Relaxed structures from a DFT study of In on Ge's site next to a vacancy of Ge in Ge (Fd-3m); at the measured lattice

They can include metastable forms, forms that only their symmetry keeps from distorting, and reference structures, such as a clean host or a free molecule. Many lattices were held, and may come from another functional. Learned potentials proposed many of the starting structures, and made any amorphous part.

A supercell with the defect (214 Ge and 1 In atoms, charge -3), relaxed in r2SCAN:
215
Lattice="-16.9712 0.0001 0 -0.0001 16.9732 0 0 0 -16.9735" pbc="T T T"
Ge -16.266 0.7 -16.272
Ge -10.601 0.714 -16.263
Ge -4.945 0.726 -16.252
Ge -13.425 3.54 -16.26
Ge -7.765 3.55 -16.252
Ge -16.254 6.371 -16.278
Ge -10.588 6.371 -16.252
Ge -13.429 9.193 -16.275
Ge -16.268 12.019 -16.26
Ge -10.615 12.021 -16.272
Ge -4.944 12.034 -16.278
Ge -13.443 14.845 -16.272
Ge -7.775 14.862 -16.26
Ge -2.122 14.858 -16.275
Ge -2.121 3.586 -16.212
Ge -4.919 6.396 -16.202
Ge -7.729 9.195 -16.212
Ge -2.119 9.196 -16.222
Ge -0.699 2.12 -14.853
Ge -14.848 4.949 -14.854
Ge -14.842 10.595 -14.858
Ge -9.194 10.617 -14.853
Ge -12.025 13.438 -14.85
Ge -6.366 13.439 -14.854
Ge -0.72 13.444 -14.857
Ge -14.849 16.263 -14.85
Ge -12.006 2.13 -14.844
Ge -6.339 2.159 -14.827
Ge -9.156 4.976 -14.827
Ge -0.686 7.748 -14.838
Ge -12.019 7.78 -14.848
Ge -3.566 10.63 -14.839
Ge -9.184 16.281 -14.844
Ge -3.535 16.269 -14.848
Ge -3.465 5.062 -14.74
Ge -6.253 7.849 -14.74
Ge -13.424 0.7 -13.439
Ge -7.766 0.727 -13.431
Ge -2.123 0.713 -13.43
Ge -16.25 3.516 -13.433
Ge -10.587 3.548 -13.431
Ge -4.924 3.592 -13.411
Ge -13.446 6.37 -13.43
Ge -7.723 6.391 -13.411
Ge -16.281 9.221 -13.447
Ge -10.602 9.192 -13.43
Ge -13.445 12.018 -13.441
Ge -7.8 12.037 -13.434
Ge -2.094 12.005 -13.447
Ge -16.269 14.842 -13.441
Ge -4.945 14.841 -13.43
Ge -10.615 14.863 -13.439
Ge -2.115 6.542 -13.241
Ge -4.774 9.203 -13.243
Ge -0.675 4.952 -12.054
Ge -6.364 10.642 -12.053
Ge -14.836 2.108 -12.025
Ge -9.166 2.149 -12.008
Ge -3.522 2.144 -12.013
Ge -12.016 4.957 -12.023
Ge -6.262 5.053 -11.958
Ge -14.885 7.771 -12.029
Ge -9.17 7.793 -12.013
Ge -0.888 10.427 -11.994
Ge -12.031 10.602 -12.022
Ge -14.899 13.388 -12.017
Ge -3.544 13.402 -12.029
Ge -9.207 13.452 -12.025
Ge -12.029 16.259 -12.017
Ge -6.358 16.271 -12.023
Ge -0.714 16.257 -12.022
In -2.834 8.486 -11.324
Ge -16.366 11.92 -10.673
Ge -16.27 0.703 -10.608
Ge -10.6 0.715 -10.615
Ge -4.943 0.717 -10.61
Ge -13.422 3.523 -10.607
Ge -7.73 3.585 -10.614
Ge -2.114 3.571 -10.602
Ge -16.267 6.334 -10.577
Ge -10.598 6.372 -10.61
Ge -4.77 6.545 -10.636
Ge -13.458 9.18 -10.618
Ge -7.744 9.202 -10.602
Ge -10.612 12.017 -10.608
Ge -4.982 12.021 -10.577
Ge -13.463 14.824 -10.624
Ge -2.135 14.829 -10.618
Ge -7.793 14.865 -10.607
Ge -0.888 7.778 -9.395
Ge -3.539 10.428 -9.394
Ge -12.014 2.11 -9.193
Ge -6.359 2.131 -9.191
Ge -0.712 2.132 -9.202
Ge -14.829 4.937 -9.198
Ge -9.183 4.956 -9.191
Ge -3.562 4.969 -9.185
Ge -12.027 7.781 -9.202
Ge -6.346 7.753 -9.184
Ge -14.906 10.582 -9.22
Ge -9.182 10.603 -9.202
Ge -12.041 13.425 -9.2
Ge -0.733 13.381 -9.22
Ge -6.378 13.458 -9.198
Ge -14.862 16.247 -9.2
Ge -9.204 16.274 -9.193
Ge -3.534 16.261 -9.202
Ge -16.376 9.123 -7.893
Ge -2.192 11.911 -7.893
Ge -13.444 0.692 -7.787
Ge -7.779 0.71 -7.781
Ge -2.122 0.705 -7.784
Ge -16.262 3.535 -7.777
Ge -10.604 3.535 -7.781
Ge -4.936 3.529 -7.775
Ge -2.088 6.347 -7.795
Ge -13.434 6.357 -7.778
Ge -7.786 6.378 -7.774
Ge -10.61 9.194 -7.784
Ge -4.969 9.226 -7.795
Ge -13.473 11.997 -7.805
Ge -7.78 12.025 -7.777
Ge -16.29 14.814 -7.805
Ge -10.622 14.843 -7.787
Ge -4.958 14.853 -7.779
Ge -14.854 2.111 -6.371
Ge -9.186 2.129 -6.36
Ge -3.535 2.116 -6.358
Ge -0.714 4.941 -6.354
Ge -12.014 4.952 -6.359
Ge -6.36 4.955 -6.372
Ge -14.9 7.779 -6.419
Ge -9.199 7.78 -6.357
Ge -3.538 7.777 -6.41
Ge -12.04 10.603 -6.379
Ge -6.374 10.602 -6.354
Ge -0.738 10.577 -6.43
Ge -14.864 13.423 -6.38
Ge -9.203 13.433 -6.371
Ge -3.536 13.387 -6.419
Ge -0.713 16.247 -6.379
Ge -12.028 16.26 -6.369
Ge -6.363 16.274 -6.359
Ge -16.271 0.691 -4.959
Ge -10.609 0.706 -4.953
Ge -13.437 3.529 -4.954
Ge -16.266 6.358 -4.954
Ge -4.941 6.374 -4.965
Ge -13.466 9.179 -4.979
Ge -2.135 9.18 -4.972
Ge -16.294 11.993 -4.991
Ge -10.623 12.016 -4.959
Ge -4.958 12.021 -4.954
Ge -13.448 14.839 -4.961
Ge -7.785 14.85 -4.954
Ge -2.137 14.821 -4.979
Ge -4.949 0.712 -4.939
Ge -7.769 3.546 -4.943
Ge -2.119 3.525 -4.94
Ge -10.603 6.366 -4.939
Ge -7.79 9.196 -4.94
Ge -14.868 10.601 -3.558
Ge -0.715 13.419 -3.558
Ge -12.017 2.124 -3.535
Ge -6.354 2.136 -3.522
Ge -0.706 2.11 -3.535
Ge -14.844 4.951 -3.535
Ge -9.178 4.96 -3.522
Ge -3.533 4.96 -3.538
Ge -12.026 7.781 -3.544
Ge -6.356 7.783 -3.538
Ge -0.713 7.781 -3.546
Ge -9.204 10.61 -3.535
Ge -3.535 10.602 -3.546
Ge -12.03 13.433 -3.543
Ge -6.364 13.443 -3.535
Ge -14.854 16.258 -3.543
Ge -9.191 16.27 -3.535
Ge -3.534 16.261 -3.544
Ge -13.437 0.703 -2.124
Ge -7.775 0.716 -2.116
Ge -2.123 0.712 -2.114
Ge -16.265 3.53 -2.123
Ge -10.599 3.54 -2.116
Ge -4.942 3.555 -2.1
Ge -13.424 6.364 -2.123
Ge -7.76 6.373 -2.1
Ge -2.122 6.371 -2.113
Ge -16.273 9.191 -2.121
Ge -10.602 9.193 -2.114
Ge -4.944 9.193 -2.113
Ge -13.45 12.013 -2.136
Ge -7.785 12.022 -2.123
Ge -2.125 12.014 -2.121
Ge -16.274 14.838 -2.136
Ge -10.611 14.85 -2.124
Ge -4.951 14.863 -2.123
Ge -14.843 2.124 -0.705
Ge -9.181 2.134 -0.697
Ge -3.521 2.152 -0.679
Ge -12.005 4.957 -0.699
Ge -6.334 4.98 -0.666
Ge -0.7 4.952 -0.705
Ge -14.838 7.777 -0.719
Ge -9.162 7.795 -0.679
Ge -3.522 7.793 -0.687
Ge -12.025 10.607 -0.72
Ge -6.362 10.616 -0.704
Ge -0.717 10.599 -0.693
Ge -14.86 13.428 -0.715
Ge -9.191 13.444 -0.705
Ge -3.538 13.449 -0.719
Ge -12.02 16.268 -0.705
Ge -6.357 16.282 -0.699
Ge -0.708 16.262 -0.72
